Calculated properties

[HSE06 ΔSCF on r2SCAN geometries] amorphous InGaZnO4, nearest metal to an H on metal at interstitial H (charge -1) (remark: not checked against measurements; a learned potential made the glass; some sites include a lasting rearrangement of the glass; most sites probably have a lower form): intersite spread in the chemical shift of the In 3d photoelectron binding energy (1σ, restricted to the 16 sites where that atom is In) = 0.22 eV, intersite spread in the chemical shift of the Zn 2p photoelectron binding energy (1σ, restricted to the 30 sites where that atom is Zn) = 0.25 eV